- F interstitial defect in a low-density amorphous InGaZnO$_4$ network (4.75 g cm⁻³): HISS (remark: a learned potential made the glass; not checked against measurements; a lower hop is often missed; one hop doesn't show how mobile it is) standard deviation across sites of the lowest single-hop activation energy of F, charge -1 0.50 eV